{"formula": "MgScHf(100) surface", "sg": "P4/nmm", "case": "d_slab = 7.9 Å", "xc": "DFT-r2SCAN", "average DOS within approximately ±0.2 eV of the Fermi level [states/eV per atom]": 1.151}